First-principles data

| Formula | Symmetry | System | Functional | Remark | Energy of substitution [eV] |
|---|---|---|---|---|---|
| Ca2SiS4 | Fddd | Y substituting for Ca, 1 in 8 | MACE-MPA-0 (machine-learned potential) | - | 0.3 |
| In3AlN3As | P3m1, #156 | Sn incorporated on the As sublattice, site fraction 1/4 | optB86b-vdW | doubtful: it includes the strain energy of another functional's geometry | 1.7 |